DFT results

When C9H8BrNTe (P-1) is calculated with rVV10, the formation energy is 0.04 eV/atom.

We ran DFT-r2SCAN on CoSnTe (P2$_1$/c) (using the RhSnTe cell parameters) and found that its mean distance to the nearest neighbour is 2.609 Å and its mean distance from the Co site to its 6 nearest neighbours is 2.639 Å.

When MgHg$_4$Zn$_3$Te$_8$ (P3m1) is calculated with DFT-r2SCAN, the formation energy is -0.42 eV/atom.

We ran r2SCAN-L on Bi2Ir2O7 (Fd-3m) (-0.75% biaxial strain in the (111) plane) and found that its volume is 12.7 Å³/atom.

When MgLi2SiS4 (I-42m) is calculated with N12 (remark: without LO-TO splitting), the highest zone-center phonon is 539 cm-1.

We ran rMS-RPBEl on MnRh2In (P4/mmm) (+2% biaxial strain in the (001) plane) and found that its density of states within about 0.2 eV of the Fermi level is 0.528 states/eV per atom, its mean Fermi velocity is 3.463 10⁵ m/s, its spin polarisation near the Fermi level is 52.26 % and its largest spin moment on one atom is 3.958 μB.

When ScTiGeN (P-3m1) is calculated with DFT-r2SCAN, the density of states within about 0.2 eV of the Fermi level is 0.519 states/eV per atom, the shear modulus (Hill average) is 84.66 GPa, the Young's modulus (Hill average) is 212.6 GPa, the elastic constant C11 is 226.4 GPa, the elastic constant C12 is 77.17 GPa and the elastic constant C13 is 109.2 GPa.

When SrBi$_2$O$_6$ (P-31m) (under uniaxial strain of +1% in the [11-20] direction) is calculated with evGW0@PBEsol, the onset of strong absorption (10 per μm) is 3.613 eV, the reflectance at 589 nm is 12.05 %, the refractive index at 589 nm is 2.063, the extinction coefficient at 589 nm is 0.000, the refractive index at 193 nm is 2.057 and the extinction coefficient at 193 nm is 0.580.

We ran mBEEF on AuAg2Sn4 (C2/m) and found that its density of states within about 0.2 eV of the Fermi level is 0.378 states/eV per atom.

When BeHgGe$_2$As$_4$ (I-42m) is calculated with PET-MAD-S 1.6 (machine-learned potential), the elastic constant C44 is 48.95 GPa, the Poisson's ratio (Hill average) is 0.262, the longitudinal speed of sound in a polycrystal is 4.386 km/s, the transverse speed of sound in a polycrystal is 2.491 km/s and the elastic Debye temperature is 292.1 K.

We ran DFT-HSE06 on TlAuSe (Cmcm) and found that its theoretical band gap is 1.06 eV.

When LaY$_5$Sb$_6$ (C2/m) is calculated with LDA (VWN), the density of states within about 0.4 eV of the Fermi level is 0.173 states/eV per atom.